Simulation summary

| Formula | Case | Functional | Remark | Total electron-impact ionization cross section at 12 eV [Å²] | Total electron-impact ionization cross section at 15 eV [Å²] | Total electron-impact ionization cross section at 20 eV [Å²] | Total electron-impact ionization cross section at 30 eV [Å²] | Total electron-impact ionization cross section at 50 eV [Å²] | Total electron-impact ionization cross section at 70 eV [Å²] |
|---|---|---|---|---|---|---|---|---|---|
| gaseous YCl3(C2H4) | name: trichloro(ethylene)yttrium | binary-encounter-Bethe (BEB) theory on Hartree-Fock orbitals with an ωB97M-V threshold | not checked against measurements; Hartree-Fock's electronic state may differ from DFT's | 0.102 | 2.39 | 6.67 | 12.3 | 16.8 | 17.7 |
| gaseous InBr3(C2H4) | name: tribromo(ethylene)indium | binary-encounter-Bethe (BEB) theory on Hartree-Fock orbitals with an ωB97M-V threshold | not checked against measurements | 1.16 | 4.38 | 9.33 | 15.4 | 19.9 | 20.5 |
| gaseous GeO(OH) | name: hydroxooxogermanium | binary-encounter-Bethe (BEB) theory on Hartree-Fock orbitals with an ωB97M-V threshold | not checked against measurements; its ionization threshold is unsure | 0.194 | 0.641 | 1.77 | 3.62 | 5.24 | 5.72 |
| gaseous BS | name: boron monosulfide | binary-encounter-Bethe (BEB) theory on Hartree-Fock orbitals with an ωB97M-V threshold | not checked against measurements | 0.181 | 1.09 | 2.53 | 4.21 | 5.32 | 5.38 |